Compound; System; Method; Remark; O K-edge XANES onset energy at σ = 0.25 Mb [eV]; Centre of gravity of the oxygen K-edge X-ray absorption spectrum over 528–548 eV [eV]; O K-edge XAS peak position (1st of 2 peaks) [eV]; Position of the 2nd of 2 oxygen K-edge absorption peaks [eV]
a-InGaZnO4 cooled at a rate of 270 × 10¹² K/s; "O atom (of a hydroxyl; neighbours Ga at 1.87 Å (which has 4 O), In at 2.26 Å (6 O); H at 0.983 Å; 0.98 Å from the defect) at interstitial H (charge +1; as a hydroxyl; nearest metals Ga at 2.4 Å, Ga at 2.6 Å, In at 2.7 Å, In at 2.8 Å and Ga at 2.9 Å), broadening of 1 eV, energy axis shifted so the ZnO peak matches experiment"; r2SCAN with half a core hole; "such values missed their lab check; a learned potential made the glass"; 533.80; 540.21; 535.2; 539.1